{"compound": "wurtzite BP", "experimental value": "BP (F-43m): band gap = 2.0 eV (298 K)", "method": "PBE+D3", "computed bandgap [eV]": 0.99}
{"compound": "NaZnSb", "space_group": "P4/nmm", "system": "at 3 GPa", "method": "r2SCAN", "DOS near EF (about ±0.2 eV) [states/eV per atom]": 0.054}
{"compound": "rock salt SrSe", "space_group": "Fm-3m", "method": "WC", "electron band mass [m_e]": 0.37}
{"compound": "Ag2S", "space_group": "Pn-3m", "experimental value": "Ag2S (P21/c): band gap = 0.92 eV", "method": "HSE06@PBE", "computed minimum direct band gap [eV]": 2.657}